DFT results

Formula, Case, Method, Remark, In-As Wiberg bond order (bond to the leaving group), IAO partial charge of the central In [e], IAO charge q(As) of the leaving atom [e]
third transition state in the aqueous oxidation of the In-As bond of In(OH)2(H2O)-AsH2 (a cluster model of InAs) by H2O2 with H3O⁺, "3 further explicit waters, etchant at 1 mol/L, its parts already together, multistep oxidation; at this point: In-As breaks", ωB97M-V/SMD//B3LYP-D4, the vibrations don't confirm a saddle, 0.07, 1.62, 0.59
the second transition state in the aqueous cleavage of the In-As bond of In(OH)2(H2O)-AsH2 (a cluster model of InAs) by OH⁻, "6 further explicit waters, etchant at 1 mol/L, hydrolysis; at this point: H transfer", ωB97M-V/SMD//B3LYP-D4, -, 0.04, 1.55, -0.37